Computed values

VZrO4 (Pc)
functional: PBEsol
cell volume per atom: 10.5 Å^3/atom